Simulation summary

compound; symmetry; system; method; remark; result
gaseous GaCl2(OSiH3)⁻; -; doublet, anion of: dichloro(siloxo)gallium; ωB97X-D3(BJ); -; "shortest Ga-Cl distance (center to ligand) 2.253 Å; longest Ga-Cl distance (center to ligand) 2.265 Å; Ga-O distance 1.854 Å; Cl-Ga-Cl angle 108 degrees; smallest Cl-Ga-O angle 104 degrees; largest Cl-Ga-O angle 107 degrees"
dissociation of adsorbed C2H6 into adsorbed C2H5 and H on the Si/Ti-terminated Ti5Si3(0001) surface; -; -; harmonic transition-state theory on RPBE//rev-vdW-DF2; "its magnetic state may differ from rev-vdW-DF2's; the program warned about an electronic state"; "log10 of the backward rate constant in s⁻¹ (300 °C, per site at unit coverages) -5.4; log10 of the reaction probability per collision from the gas (300 °C) -10.6"
a-InGaZnO4 (cooling rate 270 K/ps); -; O atom (neighbours Ga at 1.80 Å (which has 4 O), Zn at 1.94 Å (4 O), In at 2.12 Å (5 O)), sample 2, generated by quenching, no defect introduced, smeared by 1 eV, energy axis anchored to the peak position measured for ZnO; r²SCAN with a full core hole; "such values missed their lab check; a learned potential made the glass"; "onset of the O K-edge absorption (where the cross-section reaches 0.25 Mb) 531.87 eV; centroid of the O K-edge absorption (over 528 to 548 eV) 538.68 eV; peak energy of the O K-edge absorption (1st of 4 peaks) 534.2 eV; peak energy of the O K-edge absorption (2nd of 4 peaks) 537.6 eV; peak energy of the O K-edge absorption (3rd of 4 peaks) 541.0 eV; peak energy of the O K-edge absorption (4th of 4 peaks) 544.0 eV"
RuO(EtCp) adsorbed on Ru(10-15); -; -; rev-vdW-DF2; -; "Ru-C bond length within the adsorbate 2.38 Å; Ru-O bond length within the adsorbate 2.01 Å"
amorphous HfO2 with 6.7 OH per nm²; -; reaction O-H* + MoCl5 → O-MoCl4* + HCl, 1.19 nm² cell; ωB97M-V//r²SCAN+rVV10; "not checked against measurements; one patch of a glass that a learned potential made"; reaction energy (from the separated reactants to the separated products, with the surface annealed) -2.46 eV
amorphous In-Ga-Zn oxide (In:Ga:Zn = 4:2:3); -; "O atom (bonded to 2 In and 1 Ga; 3.37 Å from the defect) at an O vacancy (charge +2; the missing O was bonded to 2 In, 1 Ga and 1 Zn; nearest metals Ga at 2.0 Å, In at 2.1 Å, In at 2.5 Å, Zn at 2.6 Å and Zn at 3.2 Å)"; HSE06 on r²SCAN geometries; "such values missed their lab check; a learned potential made the glass"; quadrupole coupling C_Q of ¹⁷O 3.94 MHz
gaseous TeHPh; -; name: hydrido(phenyl)tellurium; ωB97X-D3(BJ); -; "Te-H distance (center to ligand) 1.655 Å; Te-C distance (center to ligand) 2.103 Å; C-Te-H angle 94 degrees"
B2 HfRu; Pm-3m; r2SCAN structure; HSE06 + Boltzmann transport with a constant relaxation time; the same calculation in r2SCAN missed its lab check on Hall coefficients for a constant mean free path; ordinary weak-field Hall coefficient at 295 K (negative if electron-like) 7.94 ×10⁻¹⁰ m³/C
Cu2O(100) with 5.6 bridging OH per nm² (a model of copper's native oxide); -; reaction RuCpEt(CO)2 → Ru(C5H5)(CO)2* + Et* (RuCpEt(CO)2 = dicarbonyl(cyclopentadienyl)(ethyl)ruthenium), 1.43 nm² cell, gas at 10 Pa; transition-state theory on HSE06-D3(BJ)//r²SCAN+rVV10; "r2SCAN+rVV10 missed its lab check on sticking probabilities; the path runs on past a lower product; the product can fall back, so it assumes a further step that takes 1 s; the saddle covers only part of the step; with estimated vibrations"; "log10 of the net rate per site in s⁻¹, ignoring competing reactions (150 °C) -24.0; log10 of the net rate per site in s⁻¹, ignoring competing reactions (250 °C) -22.3; log10 of the net rate per site in s⁻¹, ignoring competing reactions (350 °C) -21.1; log10 of the net rate per site in s⁻¹, ignoring competing reactions (450 °C) -20.2"
one Cr atom on free-standing pristine monolayer 1H-MoS2; -; where it lands; r²SCAN+rVV10; -; "Bader charge of Cr 0.75 e; Hirshfeld moment of Cr 4.59 μB; net spin moment 6 μB; shortest Cr-S distance 2.41 Å; shortest Cr-Mo distance 3.09 Å"
bcc Mg; -; (110) single crystal, in-plane transport perpendicular to [1-11], fully diffuse surface scattering (p = 0); r²SCAN + a Boltzmann size-effect model; "the phonons aren't converged; the lattice has imaginary phonons at 295 K in one or more functionals"; "thin-film resistivity at 295 K (5 nm thick) 13.6 μΩ cm; thin-film resistivity at 295 K (10 nm thick) 10.2 μΩ cm; thin-film resistivity at 295 K (20 nm thick) 8.21 μΩ cm"
AlN; P6_3mc; ordered Be-for-Al substitution (1 per 8 Al sites), wurtzite-type, uncharged Al7BeN8 cell in space group P3m1, under pure shear stress along [-12-10] on (10-10), remaining stresses relaxed; r²SCAN; -; "volume change (at 1.4% shear strain) 0.0 %; volume change (at 3.5% shear strain) 0.0 %; volume change (at 7% shear strain) -0.1 %; volume change (at 10.5% shear strain) -0.2 %; volume change (at 14% shear strain) -0.6 %; volume change (at 17.5% shear strain) -1.0 %"
rutile phase of TiO2; -; (101) film at +2% biaxial strain, space group P1, the ideal rutile cell's axes, single domain at 0 K and fixed strain; r²SCAN+rVV10 with PBEsol's Born charges and ε∞; "this method missed its lab check; its symmetry isn't settled; r2SCAN+rVV10 missed a lab check of how strain shifts anatase's soft mode; undoped rutile TiO2 comes out much too soft"; "polarization induced by 1 MV/cm (normal to the film, in the softer sense) 30.34 μC/cm²; energy density stored at 1 MV/cm (normal to the film, in the softer sense) 15.82 J/cm³"
beta-Si3N4; -; Ge_N, on N bonded to 3 Si at 1.73 Å on average, magnetization 0 μB per cell at charge +1 and 1 μB per cell at charge 0; DD-r²SCAN; "one charge is never the lowest (negative U); such barriers missed their lab check, and real ones can be far lower"; "classical capture barrier from the configuration-coordinate curves (electron capture at charge +1) 0.83 eV; Marcus capture barrier (electron capture at charge +1) 0.59 eV"
adsorbed SiCl4 on a fluorinated monoclinic ZrO2 (-111) surface carrying 18.0 F atoms per nm²; -; non-dissociative adsorption, θ = 0.75 nm⁻²; ωB97M-V//r²SCAN+rVV10; "not checked against measurements; the surface is metastable, as it has a lower form"; adsorption energy (negative if bound) -0.50 eV
BuNH2 adsorbed on Co(0001), with a full layer of H in fcc hollows; -; non-dissociative adsorption, θ = 1.19 nm⁻²; r²SCAN+rVV10; -; "net Bader charge on the adsorbate 0.09 e; work function change on adsorption -1.08 eV; magnitude of the adsorbate's Hirshfeld spin moment 0.03 μB"